First-principles data

We ran PBEsol+SOC on zinc-blende Si0.5Ge0.5 (remark: doubtful: it includes the strain energy of another functional's geometry) and found that its energy relative to the Cm phase is -5.41 meV atom⁻¹. We ran GFN1-xTB (tight binding) on 6H-SiC (initial symmetry P63mc) and found that its energy relative to the Cm phase is -509.9 meV atom⁻¹. We ran r2SCAN+D4 on trigonal ordered Mg0.5Zn0.5O in P3m1 (remark: doubtful: it includes the strain energy of another functional's geometry) and found that its energy relative to the Cm phase is -1.11 meV atom⁻¹.